- wolfram (space group Pm-3n), (001) plane strained biaxially by +1.5%: DFT (r2SCAN) (remark: without LO-TO splitting) top optical phonon 247 cm-1
- CaPtCN (space group P4/nmm), same cell size and shape as CaNiCN: DFT (r2SCAN) density of states within about 0.2 eV of the Fermi level 0.168 states/eV per atom
- ordered Mg0.5Hg0.5InF5 (space group P-1): SevenNet-0 (machine-learned potential) volume 15.5 Å³/atom
- Hg3Zn5S5Se3 (space group P3m1), +2.4% biaxial strain in the (0001) plane, other dimensions held: PET-OMAD-S (machine-learned potential) energy relative to the unstrained cell 10.52 meV/atom, mean in-plane stress, positive in tension 2.960 GPa
- Rb2PdClF2Br (space group Amm2): DFT-PBEsol theoretical band gap 1.30 eV
- LaPdGe2Sn (space group I4mm): PET-OMat-S (machine-learned potential) lowest optical phonon at the zone centre (negative if imaginary) 53.22 cm⁻¹
- ordered Cs0.5K0.5LiO (space group Cm), same cell size and shape as CsKIn2O2: DFT-PBEsol (remark: without LO-TO splitting) top optical phonon 564 cm-1
- Cd3Hg3S2Se4 (space group P1): hybrid DFT (HSE06) theoretical band gap 0.80 eV